Computed values

With r2SCAN+rVV10, we obtain for Re_3 on the (101) face of α-cristobalite SiO₂, single silanol number 4.9 OH/nm² (adsorption only, no surface reaction) (remark: this method missed its lab check; may include a change of the surface itself; rests on an intact structure that is metastable against reacting with the surface; the flat form isn't level) an energy of the heaped or upright form less the flat-lying form of 0.17 eV.

With rev-vdW-DF2, we obtain for Mn_2/1T-HfS₂ (monolayer) (adsorption only, no surface reaction) (remark: the same calculation in r2SCAN+rVV10 missed its lab check) an energy of the heaped or upright form less the flat-lying form of 0.84 eV.

With DFT (PBEsol), we obtain for a 3-atom Co cluster on Si(111), with one CH3 on each top Si atom (unreacted with the surface) (remark: the same calculation in r2SCAN+rVV10 missed its lab check; may include a change of the surface itself; an atom lies within the surface; the lowest form lies wholly beneath the top layer; the two forms lie at unlike depths, so it's no preference of shape; the flat form isn't level) an energy of the heaped or upright form less the flat-lying form of 3.54 eV.

With DFT (PBEsol), we obtain for a 5-atom Cu cluster on bare IrO2(110) (unreacted with the surface) (remark: the same calculation in r2SCAN+rVV10 missed its lab check; may include a change of the surface itself; the thin slab distorts) an energy of the heaped or upright form less the flat-lying form of -0.49 eV.